Computed values

DFT-PBEsol predicts that Rh$_{2}$CuAl$_{8}$ intermetallic [C2/m, no. 12] has a lowest q = 0 optical phonon frequency ν$_{opt}$ (minus sign if imaginary) of 94.37 cm⁻¹.
PET-OMAD-S (machine-learned potential) gives ordered Cd$_{0.4}$Hg$_{0.4}$Zn$_{0.2}$S [Cm, no. 8] a lowest q = 0 optical phonon frequency ν$_{opt}$ (minus sign if imaginary) of 25.19 cm⁻¹.